How well do first-principles methods describe anti-CdI2-type Ti2O (P-3m1)?

Lattice constant a: calculated: r²SCAN 2.953 Å; GGA-PBEsol 2.953 Å; GGA-PBE 2.979 Å | experiment: 2.96 Å (anti-CdI2 type, 298 K); 2.959 Å (anti-CdI2 type, 298 K); 2.959 Å (hexagonal)
Density: calculated: GGA-PBE 5.019 g/cm³; r2SCAN+rVV10 5.14 g/cm³; rev-vdW-DF2 5.12 g/cm³; LDA 5.35 g/cm³; GGA-PBEsol 5.196 g/cm³; r2SCAN+D4 5.13 g/cm³; r²SCAN 5.109 g/cm³; optB86b-vdW 5.13 g/cm³ | experiment: 5 g/cm³ (hexagonal, X-ray density)
Lattice constant c: calculated: GGA-PBE 4.808 Å; r²SCAN 4.816 Å; GGA-PBEsol 4.728 Å | experiment: 4.845 Å (anti-CdI2 type, 298 K); 4.83 Å (anti-CdI2 type, 298 K)